Computed values

β-SiC, Mo substituting for Si, 3C polytype, charge 0, spin 1, about Td symmetry, nucleus: Mo with 4 C at 2.03 Å, part of the defect and with the most spin | DFT-HSE06 | net unpaired spin inside the atomic Voronoi polyhedron 1.574 electrons | s-orbital spin population in the atom's PAW sphere 0.009 electrons | local p-channel spin population (PAW-sphere projection) -0.007 electrons | d-orbital spin population in the atom's PAW sphere 1.369 electrons
HfO2 (Pca21), Ta on Hf's site next to Zr on Hf's site, charge -1, spin 1, about C1 symmetry, nucleus: Hf with 7 O at 2.05 to 2.23 Å, 3.42 Å from the atom with the most spin | DD-PBE0 on HSE06 geometries (remark: the electron may be partly the host's own) | net unpaired spin inside the atomic Voronoi polyhedron 0.011 electrons
diamond cubic Si (Fd-3m), Zn on Si's site next to interstitial Cr, charge -1, spin 5/2, about C3v symmetry, nucleus: Si with 4 Si at 2.36 Å, 4.59 Å from the atom with the most spin, mean of 3 alike | DFT-HSE06 | net unpaired spin inside the atomic Voronoi polyhedron 0.009 electrons | s-orbital spin population in the atom's PAW sphere 0.002 electrons | local p-channel spin population (PAW-sphere projection) 0.001 electrons | d-orbital spin population in the atom's PAW sphere 0.001 electrons
monoclinic ZrO2, Hf substituting for Zr complexed with a native O interstitial, charge -1, spin 1/2, about C1 symmetry, nucleus: Hf with 7 O at 2.05 to 2.26 Å, part of the defect, 3.23 Å from the atom with the most spin | DFT-HSE06 (remark: this charge is never the stable one) | net unpaired spin inside the atomic Voronoi polyhedron -0.005 electrons | d-orbital spin population in the atom's PAW sphere -0.005 electrons
hafnon (HfSiO4), Al substituting for Si complexed with N substituting for O, charge +1, spin 1/2, about C1 symmetry, nucleus: Hf with 7 O at 2.01 to 2.43 Å and 1 N at 2.15 Å, 2.15 Å from the atom with the most spin | r2SCAN on HSE06 geometries (remark: this charge is never the stable one) | net unpaired spin inside the atomic Voronoi polyhedron -0.009 electrons